DFT results

Task: estimate the r²SCAN on r²SCAN+rVV10 geometries result for the adsorbed product of the step O-H* + RuCp2 → O-Ru(C5H5)* + CpH on α-cristobalite SiO2(101) with 4.9 single silanols per nm² (coverage 0.61 per nm²) (remark: the product may have lower forms).
Answer: ΔVL on adsorption with respect to the adsorbate-free substrate -0.42 eV

Q: What does r²SCAN on r²SCAN+rVV10 geometries give for reacted MoF6 (turned into F6MoO (with O from the slab, on Al)) on Al2O3 (amorphous, 7.2 surface F per nm²) (adsorbate coverage of 0.90 per nm²) (remark: one small patch, and a learned potential made the glass; the surface is metastable, as it has a lower form; other products may be lower)?
A: The ΔVL on adsorption with respect to the adsorbate-free substrate is 0.16 eV.

Q: What does r²SCAN on r²SCAN+rVV10 geometries give for reacted HCl (split into Cl (on Hf) and H (on O)) on clean m-HfO2(001) (adsorbate coverage of 0.95 per nm²) (remark: the surface is metastable, as it has a lower form; other products may be lower)?
A: The ΔVL on adsorption with respect to the adsorbate-free substrate is 0.30 eV.

Q: What does r²SCAN on r²SCAN+rVV10 geometries give for the adsorbed product of the step O-H* + TiCl4 → O-TiCl3* + HCl on amorphous InGaZnO4 with a surface OH density of 6.9 nm⁻² (adsorbate coverage of 0.86 per nm²) (remark: one small patch, and a learned potential made the glass; the surface is metastable, as it has a lower form; the product may have lower forms)?
A: The ΔVL on adsorption with respect to the adsorbate-free substrate is 0.72 eV.

Task: estimate the r²SCAN on r²SCAN+rVV10 geometries result for intact adsorbed hexafluoroacetylacetone (enol) on β-Si3N4(0001) (6.0 NH2/nm², 6.0 NH/nm²) (adsorbate coverage of 0.67 per nm²) (remark: at best metastable, as a reacted form is lower).
Answer: ΔVL on adsorption with respect to the adsorbate-free substrate 1.58 eV

Q: What does r²SCAN on r²SCAN+rVV10 geometries give for reacted SiBr4 (split into Br3Si (on Si) and Br (on Si)) on bare Si(100), with buckled dimers (p(2×2)) (coverage 0.85 per nm²) (remark: other products may be lower)?
A: The ΔVL on adsorption with respect to the adsorbate-free substrate is 0.13 eV.

Task: estimate the r²SCAN on r²SCAN+rVV10 geometries result for reacted HBr (split into Br (on Zr) and H (on O)) on hydroxylated monoclinic ZrO2(-111), with 4.5 bridging OH per nm² (coverage 0.75 per nm²) (remark: other products may be lower).
Answer: ΔVL on adsorption with respect to the adsorbate-free substrate 0.36 eV